Formula	Symmetry	System	Method	Remark	Result
clean (1-102) face of α-phase Al2O3	-	etch step *OH + *OH → *O + H2O(g) (H2O forming from OH and a neighbouring OH; once the site has reacted with 2 HF), 1.22 nm² cell	r2SCAN+rVV10	not checked against measurements; a better way to the gas may need less; the initial surface may have a lower form	effective activation energy Ea,eff (largest rise from any state to any subsequent state, desorption included) 4.11 eV
surface reaction CH3CH2OH(ads) → CH3CH2O(ads) + H(ads) on Cp-covered Rh(111) (1.9 Cp nm⁻²)	-	1.57 nm² cell	optB88-vdW//rev-vdW-DF2	the same calculation in rev-vdW-DF2 missed its lab check on clean surfaces' barriers; it binds differently on the clean surface; the clean surface's cell may differ in width	transition-state energy relative to that on the clean surface, both referenced to the gas phase -0.08 eV
crystalline GaAlAs2 (P-4m2) with 6.8×10²⁰ cm⁻³ of S impurities at 3.12% As-site occupancy	-	ordered alloy, periodic array of neutral dopants, at the undoped r2SCAN lattice, no spin-orbit coupling	TASK on r2SCAN geometries	the same calculation in HSE06 missed its lab check; the sampled k-points may miss some valleys	electron optical effective mass (undoped host, same electron concentration, jellium background) 0.337 m0; unscreened plasma frequency of the undoped host with the same number of electrons in a jellium background 1.67 eV
Ge(100)-(2×1) with each dimer capped by two H, one per atom, plus 6.3 adsorbed O per nm²	-	reaction 1/2 O2(g) → O(surface), 1.28 nm² cell	HSE06//r2SCAN+rVV10	r2SCAN+rVV10 missed its lab check on metals; a rebuilt layer, which a real surface needn't reach	average reaction energy from zero to this coverage -2.58 eV; mean differential reaction energy over the coverage step from 3.1 per nm² to this coverage -2.59 eV
InAs (F-43m) with P on 1.56% of the As sites (2.8×10²⁰ cm⁻³)	-	periodic array of neutral dopants, at the undoped r2SCAN+rVV10 lattice	r²SCAN	not checked against measurements	mean lattice strain Δa/a on cell relaxation -0.052 %; fractional lattice constant change divided by dopant number density -1.88 Å3; computed strain-induced band-gap shift (dopant lattice strain only) 0.009 eV
amorphous ZnSnO3 network	-	reaction Zn-O + H2O → Zn-OH + H-O of one molecule with one Zn-O bond, at one 2 Å bond picked for a low transition state, with the attacked Zn bonded to 4 O, and the leaving O to 2 Zn and 1 Sn at angles of 97° and 125° to the bond	r2SCAN on r2SCAN+rVV10 geometries	the same calculation in r2SCAN+rVV10 missed its lab check on reaction energies; a learned potential made the glass; other bonds change too; the search is unsure in glasses with a metal; includes a lasting rearrangement of the glass	reaction energy relative to the gas-phase molecule and the pristine glass (negative = exothermic) 0.28 eV
cubic ordered Ga0.75Al0.25P	P-43m, no. 215	As_i, an ordered alloy, in the growth that favours it most, with chemical potentials relative to the elements of 0 eV for As	r2SCAN with HSE06 band edges	a lower state may be missing; not checked against measurements	formation energy in the +2 charge state with the Fermi level at the valence band maximum 2.95 eV; formation energy in the 0 charge state with the Fermi level at the valence band maximum 4.27 eV; formation energy in the -1 charge state with the Fermi level at the valence band maximum 5.53 eV
non-crystalline Ga-Zn oxide of metal composition Ga:Zn = 1:2	-	O atom (neighbours Ga at 1.86 Å (which has 4 O), Zn at 1.97 Å (4 O), Zn at 2.01 Å (4 O), Zn at 2.34 Å (4 O); 1.54 Å from the defect) at an O vacancy (charge +2; the missing O was bonded to 2 Ga and 2 Zn; nearest metals Zn at 1.6 Å, Zn at 2.1 Å, Ga at 2.4 Å, Ga at 2.9 Å and Zn at 3.1 Å), 1 eV broadening, energy scale calibrated to ZnO's measured peak	r2SCAN with a full core hole	not checked against measurements; a learned potential made the glass; includes a lasting rearrangement of the glass	maximum cross-section σ_max of the 1st of 3 O K-edge absorption peaks 1.37 Mb; O K-edge XAS peak cross-section (peak 2 of 3) 0.77 Mb; σ_abs at the 3rd of 3 O K-edge peaks 0.52 Mb
(Ca, Mo):HfO2, antipolar orthorhombic Pbca, Ca/(all cations) = 3.12%, Mo/(all cations) = 3.12%	-	stress-free, one quasi-random Hf30CaMoO64 cell	GGA-PBEsol	not checked against measurements	relative energy with respect to the ferroelectric Pca2_1 phase -17.2 meV per formula unit
the reaction CH2NH* → CH2* + NH* on Al/Ru-terminated RuAl(110)	-	-	harmonic transition-state theory on optB88-vdW//rev-vdW-DF2	the same calculation in rev-vdW-DF2 missed its lab check on barriers	log10 k_fwd (s⁻¹) at 200 °C 2.1; log10 k_fwd (s⁻¹) at 300 °C 4.1; log10 k_fwd (s⁻¹) at 400 °C 5.5; log₁₀(k_−1/s⁻¹), reverse step, per site with θ = 1 for each reacting adsorbate, T = 300 °C -0.8; log10 of the fraction of gas-phase collisions with the surface that lead to reaction at 300 °C 0.0
aqueous cleavage of the Ge-O bond of GeH(GeH3)2-OH (a cluster model of germanium) by OH⁻	-	3 further explicit waters, etchant at 1 mol/L, associative path	ωB97M-V/C-PCM//B3LYP-D4	this method missed its lab check	Δ‡G at 25 °C (greatest increase from the reactants or any preceding local minimum) 34.0 kJ mol⁻¹; log10 of the Eyring rate constant per bond (s⁻¹) at 25 °C and 1 M etchant 6.8
undoped tetragonal HfO2 (P42/nmc) with charge-uncompensated vacancies on 3.12% of O sites	-	clamped to the polar phase's (001) plane at -2% biaxial strain, in its own lowest orientation, Hf32O62 cell	r²SCAN	the same calculation in r2SCAN+rVV10 missed its lab check; the tetragonal cell has distorted in this method	relative energy (polar Pca2_1 film = 0) 60.4 meV per formula unit